Simulation summary

DFT-HSE06 run on rhombohedral Al5GaAsP5 (R3) finished: calculated bandgap = 2.52 eV
HSEsol run on monoclinic Bi3InS6 (010) (P2_1/m), slab thickness = 8.0 Å finished: calculated bandgap = 2.03 eV
DFT-HSE06 run on monoclinic Sr5Ca2 (010) (C2/m), slab thickness = 8.7 Å finished: calculated bandgap = 0.00 eV
HSE12s run on hexagonal Nb2Cu3Al (P6_3/mmc) finished: calculated bandgap = 0.00 eV